DFT results

initially bare GaN(10-10), after replacing 3.0 N per nm² by 3 F each, 0.99 nm² cell by r2SCAN+rVV10 => E$_{vac}$(modified) − E$_{vac}$(unmodified), each relative to the potential deep in the slab 3.26 eV
fluorinated anatase TiO2(001), with 4.7 terminal F per nm², after adsorbing 3.1 HF per nm², 1.28 nm² cell by r2SCAN+rVV10 (remark: a rebuilt layer, which a real surface needn't reach) => E$_{vac}$(modified) − E$_{vac}$(unmodified), each relative to the potential deep in the slab -0.62 eV